Q: What does DFT (r2SCAN) give for laurionite-type lead bromide hydroxide?
A: The rigidity modulus is 11.9 GPa, the elastic modulus (E) is 31.7 GPa, the Poisson's ratio is 0.33, the crystallographic density D_x is 6.55 g/cm^3, the inverse volume compressibility is 30.1 GPa and the universal anisotropy index A^U is 0.18.
In experiments on Pb(OH)Br (Pnma), the density is 6.721 g/cm³ (rhombic (laurionite-type, bromolaurionite), single crystal, 292 K, printed as specific gravity).